DFT results

Q: What does r²SCAN+rVV10 give for the band of the bend of OH bonded to Si (the lower in wavenumber of 2 such; one mode per cell) at the reacting site before the step O-Ru(C5H5)* + H2O → O-Ru(OH)* + CpH (earlier: RuCp2 binds at O-H and loses Cp as CpH) on α-cristobalite SiO2(101) surface with 4.9 single silanol groups per nm² (1.6 nm² supercell) (remark: not checked against measurements)?
A: The IR band intensity per simulation cell (electric field along the surface normal) is 2.6 km/mol.